DFT results

Formula; Space group; System; Functional; Remark; Result
Hf2Ta2CN3; P-3m1; (11-20) surface, 7.7 Å film; r²SCAN; -; surface formation energy 2.85 J m⁻²
In2Si2O7; C2/m, #12; B-for-Si substitution (BSi), 1 of 8 replaced; MGGAC; -; "net spin magnetisation per cell 1.01 μB; largest atomic spin magnetic moment 0.655 μB"
Ba2SiO4; P21/m, #11; -; HSE06; -; calculated E_gap 5.98 eV
La4SnSbSe2; P2/m, #10; neutral Sb-site vacancy (VSb), 32 atoms per supercell; HSE06; -; density of states within about 0.4 eV of the Fermi energy 0.337 states/eV per atom
ordered Ga0.8Al0.2P0.6As0.4; R3m, #160; (11-20)-oriented surface, 7.8 Å thick; HISS+SOC; -; electron affinity 3.92 eV
RbMnVBr6; P312, #149; (11-20)-oriented surface, 10.0 Å thick; HSE06; -; largest atomic spin magnetic moment 4.677 μB
Sr2Pd4ZnSi3; P-4m2, #115; -; SevenNet-l3i5 (machine-learned potential); -; "Hill shear modulus 22.46 GPa; E_VRH 62.14 GPa; elastic constant C11 113.0 GPa; elastic constant C12 68.38 GPa; elastic constant C13 80.88 GPa; elastic constant C33 116.3 GPa"
Pt5Al; P-62m, #189; -; MEAM (force field); -; "Hill shear modulus 80.24 GPa; E_VRH 219.6 GPa; elastic constant C11 398.3 GPa; elastic constant C12 228.6 GPa; elastic constant C13 216.0 GPa; elastic constant C33 385.2 GPa"
W3Mo3RuIr; R3, #146; Cu-for-Ir substitution (CuIr), 1 of 4 replaced; HSE06; -; density of states within about 0.4 eV of the Fermi energy 0.746 states/eV per atom
RhPt4; -; (110) film, about 9 Å thick ({210} on the underlying cubic axes), with Ni for the outermost Pt; HLE17; doubtful; vacuum work function 5.29 eV
In3GaAs4; P3m1; neutral Ga-on-In antisite (site 2 of 3), 32-atom cell, from the pure elements; r²SCAN; -; defect formation enthalpy ΔHf -0.04 eV
LaTeSe2O; P4/nmm, #129; (1 0 0)-oriented surface, 8.2 Å thick; r²SCAN; -; density of states within about 0.2 eV of the Fermi energy 0.426 states/eV per atom